DFT results

interstitial H in amorphous InGaZnO4 of low density (5.53 g/cm³), 168-atom sample no. 5, Fermi level at the conduction band minimum, against ½H2 / DD-PBE0 (remark: a learned potential made the glass; not checked against measurements) / formation energy at the most stable site (charge +1): -0.85 eV / formation energy at the most stable site (charge -1, counting only the hydride at -1): -0.40 eV